Computed values

one-shot HSE06 on r²SCAN+rVV10 orbitals and geometries run on free-standing HfO2 slab (parent phase: tetragonal P42/nmc, orientation: (110), cation layers: 6), 2 adsorbed NH3 per face per 26 Å² surface unit cell, indices based on a 3.6 × 3.6 × 5.2 Å unit cell (remark: not checked against measurements; it may have no barrier to the lower form; sensitive to the arrangement of H; only metastable; the k-mesh can miss a band edge) finished: electron affinity from the bulk CBM, averaged over both surfaces = -0.10 eV